compound & method & remark & electron barrier height [eV] & hole barrier height [eV] \\
\hline
V(100)/ZnTe(100), coincidence cell 2 & r²SCAN+rVV10 with HSE06 band edges & this method failed a lab check: a barrier's change between two metals on one substrate & 0.459 & 1.57 \\
Fm-3m TiN(100) on P21/m HfSe3(001) & r²SCAN+rVV10 with HSE06 band edges & this method failed a lab check: a barrier's change between two metals on one substrate & 0.306 & 0.521 \\
ZrAl$_{3}$(001)/orthorhombic SrZrO$_{3}$(010) & r²SCAN+rVV10 with HSE06 band edges & this method failed a lab check: a barrier's change between two metals on one substrate & 1.18 & 4.13 \\
Y$_{4}$C$_{5}$(110)/Cu$_{2}$HgSiTe$_{4}$(110) & r²SCAN+rVV10 with HSE06 band edges & this method failed a lab check: a barrier's change between two metals on one substrate & 0.0825 & 0.611 \\